compound	space group	method	result
LAU-type SiO2 at 385 K and 4 bar	-	PBE-D3(BJ)	energy relative to the quartz analog 11.5 kJ/mol per T
Sr2YTaO6	P21/c	r2SCAN	density 6.38 g/cc; energy above the convex hull of competing phases -45 meV atom⁻¹; E_coh per atom 6.74 eV per atom